{"formula": "rhombohedral Sc4Se3S2", "sg": "R-3m, No. 166", "xc": "r2SCAN+rVV10", "plasma frequency along a [eV]": 2.73, "plasma frequency along b [eV]": 2.73, "plasma frequency along c [eV]": 1.03, "highest plasma frequency of any direction [eV]": 2.73}
{"formula": "cubic BaTaO3", "sg": "Pm-3m, No. 221", "xc": "r2SCAN+rVV10", "plasma frequency along a [eV]": 4.94, "plasma frequency along b [eV]": 4.94, "plasma frequency along c [eV]": 4.94, "highest plasma frequency of any direction [eV]": 4.94}
{"formula": "cubic Cd3In", "sg": "Pm-3m, No. 221", "xc": "r2SCAN+rVV10", "plasma frequency along a [eV]": 9.67, "plasma frequency along b [eV]": 9.67, "plasma frequency along c [eV]": 9.67, "highest plasma frequency of any direction [eV]": 9.67}
{"formula": "tetragonal TaAu3", "sg": "I4/mmm, No. 139", "xc": "r2SCAN+rVV10", "plasma frequency along a [eV]": 4.44, "plasma frequency along b [eV]": 4.44, "plasma frequency along c [eV]": 4.36, "highest plasma frequency of any direction [eV]": 4.44}
{"formula": "CuAu-type NaBi", "xc": "r2SCAN+rVV10", "plasma frequency along a [eV]": 9.17, "plasma frequency along b [eV]": 9.17, "plasma frequency along c [eV]": 3.52, "highest plasma frequency of any direction [eV]": 9.17}
{"formula": "hexagonal HgCd2", "sg": "P6_3/mmc, No. 194", "xc": "r2SCAN+rVV10", "plasma frequency along a [eV]": 6.97, "plasma frequency along b [eV]": 6.97, "plasma frequency along c [eV]": 8.02, "highest plasma frequency of any direction [eV]": 8.02}
{"formula": "monoclinic TiWO4", "sg": "C2/m, No. 12", "xc": "r2SCAN+rVV10", "plasma frequency along a [eV]": 0.65, "plasma frequency along b [eV]": 0.75, "plasma frequency along c [eV]": 0.89, "highest plasma frequency of any direction [eV]": 0.89}
{"formula": "cubic SbTe", "sg": "Fm-3m, No. 225", "xc": "r2SCAN+rVV10", "plasma frequency along a [eV]": 10.52, "plasma frequency along b [eV]": 10.52, "plasma frequency along c [eV]": 10.52, "highest plasma frequency of any direction [eV]": 10.52}